Calculated properties

amorphous HfO2 with 6.7 OH per nm², reaction C6H6N* + H2O → aniline + OH* at a full inhibitor layer of aniline (bound by aniline + OH* → C6H6N* + H2O; 4.2 per nm²), 1.19 nm² cell, gas at 10 Pa | transition-state theory on r2SCAN+rVV10 (remark: this method missed its lab check on layers' densities and losses; a higher saddle may lie on the way; one patch of a glass that a learned potential made) | Arrhenius activation energy of the reaction from the adsorbed state (250 °C) 0.68 eV | log10 of the prefactor of the reaction from the adsorbed state in s⁻¹ (250 °C) 12.4 | log10 of the rate constant of the reaction from the adsorbed state in s⁻¹ (250 °C) 5.9 | log10 of the reverse rate constant in s⁻¹ (250 °C) 8.8 | log10 of the reaction probability per collision (250 °C) -1.3
bare W(110) surface, reaction [C3H5O]* + MoCl5 → Cl* + [C3H5O]MoCl4 at a full inhibitor layer of acetone (bound by acetone → C3H5O* + ½ H2; 4.7 per nm²), 1.48 nm² cell, gas at 10 Pa | transition-state theory on r2SCAN+rVV10 (remark: not checked against measurements; each molecule is taken to wait as the bound ion; from a constrained structure, not a true saddle; the adsorbed precursor is ionized, so this holds only at about one per cell; the top may be a constrained point on the way into the layer; with estimated vibrations) | Arrhenius activation energy of the reaction from the adsorbed state (400 °C) 1.23 eV | log10 of the prefactor of the reaction from the adsorbed state in s⁻¹ (400 °C) 12.2 | log10 of the rate constant of the reaction from the adsorbed state in s⁻¹ (400 °C) 2.9
OH-terminated amorphous SiO₂ (4.1 OH nm⁻²), reaction O-H* + Ta(NtBu)(NMe2)3 → O-Ta(NtBu)(NMe2)2* + HNMe2 (Ta(NtBu)(NMe2)3 = (tert-butylimido)tris(dimethylamido)tantalum) at a full inhibitor layer of (dimethylamino)trimethylsilane (bound by SiMe3(NMe2) + H* → SiC3H9* + C2H7N; 2.8 per nm²), 1.45 nm² cell, gas at 10 Pa | transition-state theory on HSE06-D3(BJ)//r2SCAN+rVV10 (remark: not checked against measurements; from a constrained structure, not a true saddle; one patch of a glass that a learned potential made; the slab has a lower form; with estimated vibrations) | Arrhenius activation energy of the reaction from the adsorbed state (250 °C) 2.23 eV | log10 of the rate constant of the reaction from the adsorbed state in s⁻¹ (250 °C) -9.7 | log10 of the reverse rate constant in s⁻¹ (250 °C) 5.9 | log10 of the reaction probability per collision (250 °C) -23.3
bare Cu(111) surface, reaction [C6H6N]* + Si(NCO)4 → NCO* + [C6H6N]Si(NCO)3 at a full inhibitor layer of aniline (bound by aniline → C6H6N* + ½ H2; 5.4 per nm²), 1.48 nm² cell, gas at 10 Pa | transition-state theory on optB88-vdW//r2SCAN+rVV10 (remark: not checked against measurements; a higher saddle may lie on the way; a surface atom is drawn up, over an unknown barrier; an unconfirmed saddle; with estimated vibrations) | Arrhenius activation energy of the reaction from the adsorbed state (250 °C) 1.78 eV | log10 of the rate constant of the reaction from the adsorbed state in s⁻¹ (250 °C) -5.4 | log10 of the reverse rate constant in s⁻¹ (250 °C) 3.6 | log10 of the reaction probability per collision (250 °C) -18.7